At the r2SCAN+rVV10 level, P213 ZrOS(110) on Pm-3m SrTiO3(110) shows a W_sep of 1.52 J m⁻², a shortest distance across the interface of 2.08 Å and an interfacial dipole of 1.82 eV. At the r2SCAN+rVV10 level, Im-3m Li(110) on I4/mcm Mo5Si3(101), fit 3 shows a W_sep of 2.19 J m⁻², a shortest distance across the interface of 2.45 Å and a contact potential V_c of -1.30 eV. At the r2SCAN+rVV10 level, Ti (10-11) on ScGe (010), fit 3 shows a W_sep of 2.89 J m⁻², a shortest distance across the interface of 2.61 Å and a contact potential V_c of 1.42 eV. At the r2SCAN+rVV10 level, Fm-3m NdTe(100) on P21/m HfTe3(001) shows a W_sep of 0.969 J m⁻², a shortest distance across the interface of 3.10 Å and a contact potential V_c of -1.69 eV.